Computed values

We ran DFT-PBEsol on a single Al adatom at a B step (with a triangular microfacet), with Mn in every second site of its edge, of Al(111) (remark: the added element's arrangement is assumed) and found that its shortest distance to an Mn atom at the bottom of the step is 2.48 angstrom, its Bader charge at the step's foot is 0.20 e and its magnitude of the Hirshfeld spin moment at the step's foot is 0.03 Bohr magnetons.